First-principles data

At the r2SCAN level, a (11-20) thin film of Ag5Al (thickness ≈ 9 Å, indexed as {110} in the underlying cubic cell, Pd substituted for the outermost Ag) shows a density of states within about 0.2 eV of the Fermi level of 0.359 states/eV per atom.
At the r2SCAN level, a (101) thin film of MoSi2 (moly disilicide) (~12 Å thick, outermost Si replaced by Ge) shows a density of states within about 0.2 eV of the Fermi level of 0.459 states/eV per atom.
At the HSE12 level, LaNiAs2(100) in P4/nmm, No. 129 (film 7.9 angstroms in thickness) shows a work function of 3.66 eV.
At the r2SCAN+D4 level, S substituting for Br in BaH5O3Br in P4/nmm (1 in 4) shows a net spin moment of the cell of 1 μB and a largest spin moment on one atom of 0.862 μB.
At the optB86b-vdW level, the In_Sn defect in Tl2Sn2S3 in C2/c, No. 15 (sublattice concentration 1/8) (remark: doubtful: it includes the strain energy of another functional's geometry) shows a substitution energy of 0.65 eV.
According to r2SCAN+SOC, the Pb_Ta defect in TiTaV2Ge2 in P4mm, No. 99 (sublattice concentration 1/4) has a density of states within about 0.4 eV of the Fermi level of 0.590 states/eV per atom.
According to r2SCAN, the Mn_Si defect in wurtzite-stannite copper zinc silicon selenide (sublattice concentration 1/4) has a lattice constant a of 7.778 Å, a lattice constant b of 6.771 Å, a lattice constant c of 6.483 Å, a mean distance from the doped site to its 4 nearest neighbours of 2.438 Å and a change in volume per atom of 0.995 %.
At the r2SCAN level, a 2D sheet of HfZr3S8 shows an electron affinity of 5.24 eV.